Calculated properties

1. Fe3GaSi2 (iron gallium silicide) (P6/mmm), ε_biax = +0.8% in the (0001) plane: HSE net magnetic moment 0.00 μB/atom
2. LaYTl2S4 (P2/m), +0.8% biaxial strain in the (001) plane: GGA-PBEsol static dielectric constant 24.6
3. SbGaN2 (R3m): LDA volume 13.8 Å³/atom
4. Rb4TlF5 (rubidium thallium fluoride) (I4): r2SCAN+D4 static dielectric constant 10.1
5. SrPd2In5 intermetallic (C2/m), in the SrCu2In5 lattice: HSE03 computed band gap 0.00 eV
6. CsRb2WO3F3 (R3): r²SCAN mean electronic relative permittivity 2.483, long-wavelength refractive index (mean over directions) 1.576, birefringence (extraordinary less ordinary index) -0.049
7. FeAsTe (P21/c), -3% uniaxial strain along [010], other dimensions held: r²SCAN lowest optical phonon at the zone centre (negative if imaginary) 104.8 cm⁻¹
8. AgCuIn2Te4 (I-42m): HSE computed smallest direct gap 0.710 eV, hole mass (harmonic mean over directions) 0.175 m_e